Calculated properties

r2SCAN predicts that Ti5In (Cmmm) has a bulk modulus of 108 GPa.
r2SCAN gives CaBe2Ge2-type Ir₂GdSi₂ a bulk modulus of 191 GPa.
r2SCAN+rVV10 predicts that ZnBaCl₄ (I4₁/a) has a bulk modulus of 35 GPa.
r2SCAN predicts that Be₆Ni₂CoFe (P4/mmm) has a bulk modulus of 166 GPa.